* ThPo in Pm-3m: phonons alone in PBEsol, at 300 K electron MFP at 300 K 27.1 nm
* D022 ZrAl3 in I4/mmm: phonons alone in PBEsol, at 300 K electron MFP at 300 K 14.5 nm
* Al3BeHfSc in R-3m: phonons alone in PBEsol, at 300 K electron MFP at 300 K 4.2 nm
* Ti3LiP4 in R-3m: phonons alone in PBEsol, at 300 K electron MFP at 300 K 3.5 nm
* PdSrH in P4/mmm: phonons alone in PBEsol, at 300 K electron MFP at 300 K 17.6 nm
* ScAlC in Cmcm: phonons alone in r2SCAN, at 300 K electron MFP at 300 K 22.6 nm
* SnTaRh2 in I4/mmm: phonons alone in PBEsol, at 300 K electron MFP at 300 K 2.3 nm
* Ba3Ge2C6H3 in R3m: phonons alone in PBEsol, at 300 K electron MFP at 300 K 19.9 nm
* KPdH2 in P4/mmm: phonons alone in PBEsol, at 300 K electron MFP at 300 K 38.6 nm
* Pd3HgPbS2 in R-3m: phonons alone in PBEsol, at 300 K electron MFP at 300 K 10.6 nm
* Ni2CeLiP2 in P-3m1: phonons alone in PBEsol, at 300 K electron MFP at 300 K 3.6 nm
* Be2Th3Si3H in P-62m: phonons alone in PBEsol, at 300 K electron MFP at 300 K 5.2 nm
* B2 IrAl in Pm-3m: phonons alone in PBEsol, at 300 K electron MFP at 300 K 112.2 nm
* V2C in P-3m1: phonons alone in PBEsol, at 300 K electron MFP at 300 K 9.0 nm
* Au2ScLuGe2 in P3m1: phonons alone in PBEsol, at 300 K electron MFP at 300 K 28.5 nm
* Ti4ON3 in Pm-3m: phonons alone in PBEsol, at 300 K electron MFP at 300 K 2.7 nm
* AlInPd5 in P4/mmm: phonons alone in PBEsol, at 300 K electron MFP at 300 K 17.3 nm
* ZnNiSc2 in Fm-3m: phonons alone in PBEsol, at 300 K electron MFP at 300 K 4.2 nm
* Ir2BaB2 in I4/mmm: phonons alone in r2SCAN, at 300 K electron MFP at 300 K 11.2 nm
* AuCu3-type ThSn3 in Pm-3m: phonons alone in r2SCAN, at 300 K electron MFP at 300 K 5.2 nm
* Mo2Sc in Fd-3m: phonons alone in r2SCAN, at 300 K electron MFP at 300 K 3.6 nm
* CoSc3C4 in Immm: phonons alone in PBEsol, at 300 K electron MFP at 300 K 5.2 nm
* ThB2C in Pmma: phonons alone in PBEsol, at 300 K electron MFP at 300 K 14.8 nm
* TcSi in P-6m2: phonons alone in PBEsol, at 300 K electron MFP at 300 K 9.1 nm
* antiperovskite La3AlN in Pm-3m: phonons alone in PBEsol, at 300 K electron MFP at 300 K 5.9 nm
* L10 PtZn in P4/mmm: phonons alone in r2SCAN, at 300 K electron MFP at 300 K 36.8 nm
* In9Ir2Ba in P6/mmm: phonons alone in PBEsol, at 300 K electron MFP at 300 K 13.3 nm
* HfTi2InB2 in R3m: phonons alone in PBEsol, at 300 K electron MFP at 300 K 4.9 nm
* LuAuSi in P-6m2: phonons alone in PBEsol, at 300 K electron MFP at 300 K 23.3 nm
* MoNb in Pm-3m: phonons alone in PBEsol, at 300 K electron MFP at 300 K 15.8 nm
* PtZr2 in I4/mmm: phonons alone in PBEsol, at 300 K electron MFP at 300 K 8.2 nm
* GaAgLi2 in F-43m: phonons alone in PBEsol, at 300 K electron MFP at 300 K 11.7 nm